Simulation summary

AlB2P2As [P21], neutral B vacancy (next to 4 P), 48-atom cell
functional: PBEsol
calculated largest Eg near the Fermi energy: 0.259 eV
calculated highest occupied to lowest unoccupied eigenvalue gap: 0.000 eV

Ni3W(0001) slab [P63/mmc], 6.3 Å thick layer
functional: r²SCAN
density of states within about 0.2 eV of the Fermi energy: 0.638 states/eV per atom

V-phase AlSc2Si2(100) slab, 16.4 Å thick layer
functional: r²SCAN
density of states within about 0.2 eV of the Fermi energy: 0.431 states/eV per atom

RhNb4Ta3(110) slab [P4/mmm], 6.9 Å thick layer
functional: PBEsol
density of states within about 0.2 eV of the Fermi energy: 1.297 states/eV per atom